Calculated properties

TiN(100) (clean surface), surface Ti atom (bonded to 5 N, and to C of the adsorbate; level with the adsorbate-free surface's top heavy atom) beside the adsorbed product of the step Ru(dmbd)(CO)3 → Ru(dmbd)(CO)2* + CO* (dmbd = 2,3-dimethylbutadiene), coverage 0.86 per nm²; RPBE ΔSCF on r²SCAN+rVV10 geometries (remark: its lab check passed, but had no case like this; its calibration, in a metal, may not carry over; the product may have lower forms); Ti 2p3/2 core-level binding energy (CLBE, Fermi-level reference, aligned to one measured peak): 454.72 eV
clean C54-TiSi2(001) slab, surface Ti atom (bonded to H and 8 Si, and to C and In of the adsorbate; level with the adsorbate-free surface's top heavy atom) beside reacted InMe3 (split into C2H6In (on Si and Ti) and CH3 (on Si)), coverage 0.64 per nm²; r²SCAN ΔSCF on r²SCAN+rVV10 geometries (remark: its lab check passed, but had no case like this; the thin slab distorts; the surface is metastable, as it has a lower form; its calibration, in a metal, may not carry over; other products may be lower); Ti 2p3/2 core-level binding energy (CLBE, Fermi-level reference, aligned to one measured peak): 454.04 eV